{"formula": "BPSG with an atomic ratio B:P:Si = 3:2:14 (modeled as Si28B6P4O75)", "case": "reaction B-O + HCl → B-Cl + H-O of one molecule with one B-O bond, encounter complex before reaction at one bond taken as typical, 1.35 Å long, attacked B 3-fold coordinated by O, leaving O attached to 1 B and 1 Si at 142° from the bond", "xc": "r²SCAN+rVV10", "remark": "the glass is a bond-switching model", "distance between the attacked B and the leaving O [Å]": 1.36, "distance between the attacked B and the Cl of the molecule [Å]": 4.46, "distance between the Cl of the molecule and the transferred H [Å]": 1.29, "r(leaving O···transferred H) [Å]": 2.60}
{"formula": "borosilicate glass with four B to 15 Si (modelled as Si30B8O72)", "case": "reaction B-O + H2O → B-OH + H-O of one molecule with one B-O bond, at one 1.37 Å bond picked as typical, with the attacked B bonded to 3 O, and the leaving O to 1 B and 1 Si at an angle of 130° to the bond, with the molecule beside it, before it reacts", "xc": "r²SCAN+rVV10", "remark": "the glass is a bond-switching model; other bonds change too", "distance between the attacked B and the leaving O [Å]": 1.37, "distance between the attacked B and the O of the molecule [Å]": 3.93, "distance between the O of the molecule and the transferred H [Å]": 0.97, "r(leaving O···transferred H) [Å]": 4.84}